Calculated properties

GaB6As5Sb2 in R3m; PET-MAD-S 1.6 (machine-learned potential); average volume per atom 16 Å³/atom
Al5Sb4As in R3m; SevenNet-l3i5 (machine-learned potential); average volume per atom 29 Å³/atom
vanadium tantalum oxide VTaO4 in P-4m2; r2SCAN; calculated band gap Eg 0.9 eV
yttrium lead manganese oxide YPb2Mn3O8 in P4/mmm; PBE+U; lattice parameter a 3.906 angstrom; lattice parameter c 11.88 angstrom
intermetallic SrPb in Cmcm, ε_[100] = +2%, uniaxial; PBEsol; electronic DOS in a window of about ±0.2 eV centered on the Fermi energy 0.433 states/eV per atom; mean Fermi speed 4.365 10⁵ m/s; elastic strain energy 1.982 meV per atom; uniaxial stress (+ tensile, − compressive) 0.973 GPa
In6P3As2Sb in P-4m2, at 6 GPa; PBEsol; average volume per atom 25 Å³/atom
MgSiNSb in P3m1, uniaxial ε_[0001] = +2%, ε⊥ = 0; revPBE; lowest zone-center optical phonon frequency (negative if imaginary) 123.0 cm⁻¹
strontium hafnium zirconium oxide Sr2HfZrO6 in Amm2; PBE; formation enthalpy -3.3 eV per atom
tetragonal Nb4N3, (001) in-plane biaxial strain of -1.6%; LDA; calculated band gap Eg 0.0 eV [experimental value: unstrained NbN0.75 (alloy): band gap 0 eV (metallic, no gap)]
Ti2S3Se in P3m1, (0001) in-plane biaxial strain of -0.8%; PBE+D3(BJ); lattice parameter a 3.358 angstrom; lattice parameter c 11.64 angstrom; ρ 3.956 g/cm3; mean nearest-neighbour (NN) spacing 2.424 angstrom; shortest S–X distance (X in the first shell) 2.385 angstrom; maximum first-shell S–neighbour separation r_max 2.414 angstrom
lead zirconium titanium oxide Pb2ZrTiO6 in Pmm2; PBE (remark: doubtful); electron effective mass m* 1.14 mₑ
GaAlN2 in Pmc21; HSE06@PBE; calculated minimum direct band gap 4.130 eV
In3GaCdZnO8 in R3m; PBEsol (remark: doubtful); hole eff. mass (directional harmonic avg.) 1.510 mₑ
VWS2Se2 in P3m1, (0001) in-plane biaxial strain of +2%; PBE+D3(BJ); magnetic moment 0.1 μ_B/atom
intermetallic W2RuAl5 in P4/mmm, +3.38% shear deformation between [100] and [001]; PBE; electronic DOS in a window of about ±0.2 eV centered on the Fermi energy 0.561 states/eV per atom
PbSO3 in P21/m, (010) in-plane biaxial strain of +2.25%; LAK; electron effective mass m* 0.65 mₑ